Calculated properties

Q: What does LAK ΔSCF on r²SCAN geometries give for an O atom (neighbours Ga at 1.84 Å (which has 4 O), Zn at 1.94 Å (4 O), In at 2.08 Å (5 O); 3.29 Å from the defect) at an O vacancy (charge 0; the missing O was bonded to 1 In, 1 Ga and 1 Zn; nearest metals Zn at 1.6 Å, Ga at 1.8 Å, In at 2.5 Å, Zn at 2.6 Å and In at 3.1 Å) in amorphous InGaZnO₄ with a low mass density of 5.24 g cm⁻³ (remark: not checked against measurements; a learned potential made the glass)?
A: The O 1s binding energy relative to the average for oxygen in the defect-free film is -0.12 eV.